r2SCAN+SOC run on Sr(ClO3)2 (Fdd2), electrons finished: S (300 K, doping 1e+18 cm⁻³) = -654 μV/K, S (300 K, doping 1e+19 cm⁻³) = -456 μV/K, S (300 K, doping 1e+20 cm⁻³) = -263 μV/K, S (300 K, doping 1e+21 cm⁻³) = -100 μV/K
r2SCAN+SOC run on monoclinic SrHg₂Sn₂ (C2/m), hole carriers (remark: The undoped crystal's own electrons and holes change the coefficient by 10 μV/K or more up to 10²¹ per cm³ at 300 K, up to 10²¹ at 600 K and up to 10²¹ at 900 K, and the second set's often at heavier doping and lower temperature too. Those values, of which some even have their sign reversed, hang on the overlap, and on giving electrons and holes the same relaxation time. r2SCAN can close a real gap) finished: S (300 K, doping 1e+18 cm⁻³) = -3 μV/K, S (300 K, doping 1e+19 cm⁻³) = -3 μV/K, S (300 K, doping 1e+20 cm⁻³) = -4 μV/K, S (300 K, doping 1e+21 cm⁻³) = -7 μV/K
r2SCAN+SOC run on monoclinic Na₂TeO₃ (P2₁/c), conduction electrons finished: S (300 K, doping 1e+18 cm⁻³) = -586 μV/K, S (300 K, doping 1e+19 cm⁻³) = -389 μV/K, S (300 K, doping 1e+20 cm⁻³) = -199 μV/K, S (300 K, doping 1e+21 cm⁻³) = -59 μV/K
r2SCAN+SOC run on rhombohedral AgSn₂TeS₃ (R-3m), conduction electrons (remark: The undoped crystal's own electrons and holes change the coefficient by 10 μV/K or more up to 10¹⁹ per cm³ at 300 K, up to 10²⁰ at 600 K and up to 10²⁰ at 900 K, and the second set's often at heavier doping and lower temperature too. Those values hang on the gap, and on giving electrons and holes the same relaxation time. r2SCAN usually makes a gap too narrow. HSE06 gives these bands a gap of 0.49 eV) finished: S (300 K, doping 1e+18 cm⁻³) = -41 μV/K, S (300 K, doping 1e+19 cm⁻³) = -272 μV/K, S (300 K, doping 1e+20 cm⁻³) = -179 μV/K, S (300 K, doping 1e+21 cm⁻³) = -42 μV/K
r2SCAN+SOC run on tetragonal BeCdSi₂P₄ (I-4), hole carriers finished: S (300 K, doping 1e+18 cm⁻³) = 508 μV/K, S (300 K, doping 1e+19 cm⁻³) = 316 μV/K, S (300 K, doping 1e+20 cm⁻³) = 152 μV/K, S (300 K, doping 1e+21 cm⁻³) = 74 μV/K
r2SCAN+SOC run on wurtzite BeTe (P6₃mc), conduction electrons finished: S (300 K, doping 1e+18 cm⁻³) = -552 μV/K, S (300 K, doping 1e+19 cm⁻³) = -356 μV/K, S (300 K, doping 1e+20 cm⁻³) = -182 μV/K, S (300 K, doping 1e+21 cm⁻³) = -78 μV/K
r2SCAN+SOC run on monoclinic Ga₂AlTe₃ (C2/m), hole carriers finished: S (300 K, doping 1e+18 cm⁻³) = 500 μV/K, S (300 K, doping 1e+19 cm⁻³) = 305 μV/K, S (300 K, doping 1e+20 cm⁻³) = 127 μV/K, S (300 K, doping 1e+21 cm⁻³) = 27 μV/K
HSE06+SOC run on cubic Rb₂TiBr₆ (Fm-3m), hole carriers finished: S (300 K, doping 1e+18 cm⁻³) = 614 μV/K, S (300 K, doping 1e+19 cm⁻³) = 417 μV/K, S (300 K, doping 1e+20 cm⁻³) = 234 μV/K, S (300 K, doping 1e+21 cm⁻³) = 103 μV/K
HSE06+SOC run on tetragonal Cd₄OF₆ (P4₂/nmc), conduction electrons finished: S (300 K, doping 1e+18 cm⁻³) = -371 μV/K, S (300 K, doping 1e+19 cm⁻³) = -184 μV/K, S (300 K, doping 1e+20 cm⁻³) = -54 μV/K
r2SCAN+SOC run on rhombohedral SrAl₂Sb₂ (R-3m), hole carriers (remark: The undoped crystal's own electrons and holes change the coefficient by 10 μV/K or more up to 10¹⁸ per cm³ at 300 K, up to 10¹⁹ at 600 K and up to 10¹⁹ at 900 K, and the second set's often at heavier doping and lower temperature too. Those values, of which some even have their sign reversed, hang on the gap, and on giving electrons and holes the same relaxation time. r2SCAN usually makes a gap too narrow. HSE06 gives these bands a gap of 0.29 eV) finished: S (300 K, doping 1e+18 cm⁻³) = 96 μV/K, S (300 K, doping 1e+19 cm⁻³) = 114 μV/K, S (300 K, doping 1e+20 cm⁻³) = 36 μV/K
HSE06+SOC run on Al11O15N (P1), electrons finished: S (300 K, doping 1e+18 cm⁻³) = -372 μV/K, S (300 K, doping 1e+19 cm⁻³) = -184 μV/K, S (300 K, doping 1e+20 cm⁻³) = -54 μV/K
r2SCAN+SOC run on monoclinic Ga₂TeSe₂ (Cc), hole carriers finished: S (300 K, doping 1e+18 cm⁻³) = 470 μV/K, S (300 K, doping 1e+19 cm⁻³) = 278 μV/K, S (300 K, doping 1e+20 cm⁻³) = 120 μV/K, S (300 K, doping 1e+21 cm⁻³) = 42 μV/K
r2SCAN+SOC run on monoclinic AuTeI (P2₁/c), conduction electrons (remark: The undoped crystal's own electrons and holes change the coefficient by 10 μV/K or more up to 10¹⁹ per cm³ at 900 K, and the second set's often at heavier doping and lower temperature too. Those values hang on the gap, and on giving electrons and holes the same relaxation time. r2SCAN usually makes a gap too narrow. HSE06 gives these bands a gap of 1.15 eV) finished: S (300 K, doping 1e+18 cm⁻³) = -613 μV/K, S (300 K, doping 1e+19 cm⁻³) = -416 μV/K, S (300 K, doping 1e+20 cm⁻³) = -230 μV/K, S (300 K, doping 1e+21 cm⁻³) = -71 μV/K
r2SCAN+SOC run on N-phase NaNbO₃, hole carriers finished: S (300 K, doping 1e+18 cm⁻³) = 820 μV/K, S (300 K, doping 1e+19 cm⁻³) = 622 μV/K, S (300 K, doping 1e+20 cm⁻³) = 424 μV/K, S (300 K, doping 1e+21 cm⁻³) = 226 μV/K
HSE06+SOC run on tetragonal ordered Hf₀.₇₅Ti₀.₂₅O₂ (I-42m), conduction electrons finished: S (300 K, doping 1e+18 cm⁻³) = -688 μV/K, S (300 K, doping 1e+19 cm⁻³) = -489 μV/K, S (300 K, doping 1e+20 cm⁻³) = -291 μV/K, S (300 K, doping 1e+21 cm⁻³) = -101 μV/K
HSE06+SOC run on cubic Cs₂B₁₂H₁₂ (Fm-3), hole carriers (remark: The holes are so heavy that they may hop rather than move in bands, which the calculation assumes) finished: S (300 K, doping 1e+18 cm⁻³) = 871 μV/K, S (300 K, doping 1e+19 cm⁻³) = 673 μV/K, S (300 K, doping 1e+20 cm⁻³) = 474 μV/K, S (300 K, doping 1e+21 cm⁻³) = 275 μV/K
r2SCAN+SOC run on tetragonal LiBeP (P4/nmm), hole carriers finished: S (300 K, doping 1e+18 cm⁻³) = 571 μV/K, S (300 K, doping 1e+19 cm⁻³) = 373 μV/K, S (300 K, doping 1e+20 cm⁻³) = 181 μV/K, S (300 K, doping 1e+21 cm⁻³) = 45 μV/K
r2SCAN+SOC run on orthorhombic ZrOF₂ (Pca2₁), conduction electrons finished: S (300 K, doping 1e+18 cm⁻³) = -768 μV/K, S (300 K, doping 1e+19 cm⁻³) = -569 μV/K, S (300 K, doping 1e+20 cm⁻³) = -372 μV/K, S (300 K, doping 1e+21 cm⁻³) = -178 μV/K
r2SCAN+SOC run on orthorhombic ZnSb, conduction electrons (remark: The undoped crystal's own electrons and holes change the coefficient by 10 μV/K or more up to 10¹⁹ per cm³ at 600 K and up to 10¹⁹ at 900 K, and the second set's often at heavier doping and lower temperature too. Those values hang on the gap, and on giving electrons and holes the same relaxation time. r2SCAN usually makes a gap too narrow. HSE06 gives these bands a gap of 0.57 eV) finished: S (300 K, doping 1e+18 cm⁻³) = -446 μV/K, S (300 K, doping 1e+19 cm⁻³) = -254 μV/K, S (300 K, doping 1e+20 cm⁻³) = -98 μV/K, S (300 K, doping 1e+21 cm⁻³) = -43 μV/K
HSE06+SOC run on monoclinic TeOF₂ (P2₁), hole carriers finished: S (300 K, doping 1e+18 cm⁻³) = 618 μV/K, S (300 K, doping 1e+19 cm⁻³) = 420 μV/K, S (300 K, doping 1e+20 cm⁻³) = 227 μV/K, S (300 K, doping 1e+21 cm⁻³) = 72 μV/K
r2SCAN+SOC run on trigonal SrAl₂H₂ (P-3m1), conduction electrons (remark: The undoped crystal's own electrons and holes change the coefficient by 10 μV/K or more up to 10²⁰ per cm³ at 300 K, up to 10²⁰ at 600 K and up to 10²¹ at 900 K, and the second set's often at heavier doping and lower temperature too. Those values hang on the overlap, and on giving electrons and holes the same relaxation time. r2SCAN can close a real gap. HSE06 gives these bands no gap) finished: S (300 K, doping 1e+18 cm⁻³) = -18 μV/K, S (300 K, doping 1e+19 cm⁻³) = -18 μV/K, S (300 K, doping 1e+20 cm⁻³) = -20 μV/K, S (300 K, doping 1e+21 cm⁻³) = -20 μV/K
HSE06+SOC run on BaTeO4 (P21/c), electrons finished: S (300 K, doping 1e+18 cm⁻³) = -420 μV/K, S (300 K, doping 1e+19 cm⁻³) = -228 μV/K, S (300 K, doping 1e+20 cm⁻³) = -79 μV/K, S (300 K, doping 1e+21 cm⁻³) = -18 μV/K
r2SCAN+SOC run on clinosafflorite (CoAs₂), hole carriers (remark: The undoped crystal's own electrons and holes change the coefficient by 10 μV/K or more up to 10¹⁸ per cm³ at 300 K, up to 10²⁰ at 600 K and up to 10²⁰ at 900 K, and the second set's often at heavier doping and lower temperature too. Those values, of which some even have their sign reversed, hang on the gap, and on giving electrons and holes the same relaxation time. r2SCAN usually makes a gap too narrow. HSE06 gives these bands a gap of 0.28 eV) finished: S (300 K, doping 1e+18 cm⁻³) = 400 μV/K, S (300 K, doping 1e+19 cm⁻³) = 315 μV/K, S (300 K, doping 1e+20 cm⁻³) = 144 μV/K, S (300 K, doping 1e+21 cm⁻³) = 41 μV/K
r2SCAN+SOC run on triclinic Ca₃Si₃O₈(OH)₂ (P-1), conduction electrons finished: S (300 K, doping 1e+18 cm⁻³) = -401 μV/K, S (300 K, doping 1e+19 cm⁻³) = -210 μV/K, S (300 K, doping 1e+20 cm⁻³) = -67 μV/K
r2SCAN+SOC run on monoclinic SrZrSiO₅ (C2/c), hole carriers finished: S (300 K, doping 1e+18 cm⁻³) = 722 μV/K, S (300 K, doping 1e+19 cm⁻³) = 524 μV/K, S (300 K, doping 1e+20 cm⁻³) = 324 μV/K, S (300 K, doping 1e+21 cm⁻³) = 121 μV/K
HSE06+SOC run on Ba5Sb2O2 (P4/mmm), holes finished: S (300 K, doping 1e+18 cm⁻³) = 325 μV/K, S (300 K, doping 1e+19 cm⁻³) = 154 μV/K, S (300 K, doping 1e+20 cm⁻³) = 68 μV/K
HSE06+SOC run on cubic PtIn₆Ga₂O₈ (Fm-3m), conduction electrons finished: S (300 K, doping 1e+18 cm⁻³) = -262 μV/K, S (300 K, doping 1e+19 cm⁻³) = -100 μV/K, S (300 K, doping 1e+20 cm⁻³) = -27 μV/K
r2SCAN+SOC run on monoclinic Na₂CN₂ (C2/m), hole carriers finished: S (300 K, doping 1e+18 cm⁻³) = 714 μV/K, S (300 K, doping 1e+19 cm⁻³) = 517 μV/K, S (300 K, doping 1e+20 cm⁻³) = 330 μV/K, S (300 K, doping 1e+21 cm⁻³) = 188 μV/K
r2SCAN+SOC run on skutterudite RhAs₃, hole carriers (remark: The undoped crystal's own electrons and holes change the coefficient by 10 μV/K or more up to 10¹⁸ per cm³ at 300 K, up to 10¹⁹ at 600 K and up to 10¹⁹ at 900 K, and the second set's often at heavier doping and lower temperature too. Those values hang on the gap, and on giving electrons and holes the same relaxation time. r2SCAN can close a real gap. HSE06 gives these bands a gap of 0.04 eV) finished: S (300 K, doping 1e+18 cm⁻³) = 43 μV/K, S (300 K, doping 1e+19 cm⁻³) = 69 μV/K, S (300 K, doping 1e+20 cm⁻³) = 27 μV/K
HSE06+SOC run on orthorhombic TaO₂F (Imma), conduction electrons finished: S (300 K, doping 1e+18 cm⁻³) = -468 μV/K, S (300 K, doping 1e+19 cm⁻³) = -279 μV/K, S (300 K, doping 1e+20 cm⁻³) = -142 μV/K, S (300 K, doping 1e+21 cm⁻³) = -67 μV/K
HSE06+SOC run on orthorhombic Ag₃PSe₄ (Pmn2₁), conduction electrons finished: S (300 K, doping 1e+18 cm⁻³) = -282 μV/K, S (300 K, doping 1e+19 cm⁻³) = -114 μV/K, S (300 K, doping 1e+20 cm⁻³) = -33 μV/K
HSE06+SOC run on orthorhombic CdBeS₂ (Pmc2₁), hole carriers finished: S (300 K, doping 1e+18 cm⁻³) = 496 μV/K, S (300 K, doping 1e+19 cm⁻³) = 300 μV/K, S (300 K, doping 1e+20 cm⁻³) = 127 μV/K, S (300 K, doping 1e+21 cm⁻³) = 39 μV/K